DFT results

Crystal  Space group  Case  Theory  Remark  Result
Sr2OBr2  Ibam  P_O defect, 1 out of 6  r2SCAN  doubtful: differences from other cells or methods may come from unequal k-meshes, smearings or other settings  largest spin moment on one atom 0.639 μB
Zn3Cd5Se2Te6  R3m  -  r2SCAN  -  calculated widest gap near the Fermi level 0.606 eV; calculated gap between filled and empty levels 0.606 eV
ReMoS3Se  Cm  V_S^0 defect (site 3 of 6), periodic cell with 24 atoms  r²SCAN+D3(BJ)  -  mean outward shift of the defect site's first shell of neighbours -0.035 Å; largest shift of a host atom 0.125 Å
MgSr3O  Pm-3m  -  r2SCAN  -  lattice constant a 5.305 Å
AuPt3Sb8  R-3  (0001) facet, 3.8 Å thin film  PET-OMat-S (machine-learned potential)  -  surface energy 0.47 J/m²
CuCo  R-3m  -  SevenNet-0 (machine-learned potential)  -  energy of formation 0.04 eV per atom
Cs2RuO2Cl4  I4/mmm  (100) surface, 3.6 Å film  HSE06  -  ionization potential 7.46 eV
La3YO6  Cm  -  r2SCAN  doubtful  hole mass (harmonic mean over directions) 2.207 m_e
Al2GaNi4Y  R-3m  (11-20) facet, 6.0 Å thin film  optPBE-vdW  -  calculated band gap 0.00 eV
NiBi3  Pnma  (010) surface, 10.2 Å film  r2SCAN  -  work function 4.17 eV
InMnV6  Pm-3  In_Mn^0 defect, 32-atom cell, μi = μi(pure element)  PBEsol  -  defect formation energy 0.59 eV
BaSr2Zn3O6  C2  -  rigid-ion Morse (force field)  -  volume 15.9 Å³ per atom
Fe2BaSi2  I4/mmm  (101) facet, 15.2 Å thin film  LDA  -  net moment 0.48 μB per atom
ZnNb2Hf2  I4/mmm  -  PET-OMAD-S (machine-learned potential)  -  bulk modulus 115 GPa
Ta3V2Mo3  Immm  (010) surface, 4.5 Å film  r2SCAN  -  mean distance to the nearest neighbour 2.591 Å; distance between the film's outermost nuclei 2.319 Å; shortest distance between two atoms 2.480 Å
GaNiO3  R-3  -  HSE06  doubtful: it includes the strain energy of another functional's geometry  energy of formation -1.37 eV per atom
USiSe  I4/mmm  -  rev-vdW-DF2+SOC  -  density of states within about 0.2 eV of the Fermi level 1.384 states/eV per atom; largest spin moment on one atom 1.083 μB; largest orbital moment on one atom, in size 1.557 μB
TlRbS  P3m1  -  r2SCAN  -  volume 34.5 Å³ per atom
InAl5P2Sb4  Cm  Ga substituting for Al (site 2 of 5), 6.67% Ga  r²SCAN+D4  -  calculated widest gap near the Fermi level 0.587 eV; calculated gap between filled and empty levels 0.587 eV
NiCaCN  P4/nmm  B_N defect, 1 out of 8  PBEsol+U  -  density of states within about 0.4 eV of the Fermi level 0.323 states/eV per atom
TiCo6Si6  P6/mmm  (10-11) surface, 7.3 Å film  r2SCAN  doubtful  surface energy 2.19 J/m²
AuMgBa2  P4/mmm  -  r²SCAN+SOC  -  volume 36.3 Å³ per atom
Ag2Au7  P-31m  Cd_Au defect (next to 6 Ag and 6 Au), 1 out of 21  HSE06  doubtful  density of states within about 0.4 eV of the Fermi level 0.255 states/eV per atom
TiZr2Mg  P4/mmm  (110) facet, 8.5 Å thin film  r2SCAN  -  mean distance to the nearest neighbour 2.914 Å; distance between the film's outermost nuclei 6.695 Å; shortest distance between two atoms 2.811 Å